Computed values

formula  space group  method  thermoelastic relaxation strength at 300 K by HSE06 [parts per thousand]
ZnAl2GeN4  I-42m  derived from first-order quasi-harmonic phonons in HSE06 (with r2SCAN's k-mesh correction)  2.57